[transition-state theory on r2SCAN+rVV10 with PBEsol's prefactor] single Al adatom at a densely packed step edge of Ta(110) (remark: this method missed its lab check on barriers; the program warned about an electronic state; the slab's magnetism may be an artefact): terrace hopping rate per path at 25 °C = 2e+06 s⁻¹, terrace hopping rate per path at 100 °C = 3.8e+07 s⁻¹, terrace hopping rate per path at 250 °C = 1.1e+09 s⁻¹, terrace hopping rate per path at 400 °C = 6.9e+09 s⁻¹
[transition-state theory on PBEsol with r2SCAN+rVV10's prefactor] a single Au adatom at a B step (with a triangular microfacet) of Os(0001) (remark: the same calculation in r2SCAN+rVV10 missed its lab check on barriers): terrace hopping rate per path at 25 °C = 3.2e+09 s⁻¹, terrace hopping rate per path at 100 °C = 1e+10 s⁻¹, terrace hopping rate per path at 250 °C = 4e+10 s⁻¹